Calculated properties

rhombohedral ordered In0.125Ga0.875P (#160) | PET-OMat-S+D3(BJ) (machine-learned potential) | cell volume per atom: 20.8 Å^3/atom
rhombohedral ordered PbZn2S2.5Se0.5 (#160) | PBEsol | CBM effective mass: 0.69 mₑ